* BeAg2SnTe2Se2 in C2: CAM-B3LYP energy of mixing from BeAg2SnSe4 and BeAg2SnTe4 in the I-4 structure 13.10 meV/atom